{"formula": "gas-phase dissociative ionization e⁻ + BMeF2 → BF2 + CH3⁺ + 2 e⁻", "xc": "ωB97M-V//ωB97X-D3(BJ)", "remark": "not checked against measurements", "thermochemical threshold energy at 0 K [eV]": 14.50}